Calculated properties

MgZrRuRh (P4mm) was studied in TM, where its cell volume per atom equals 16.1 Å^3/atom.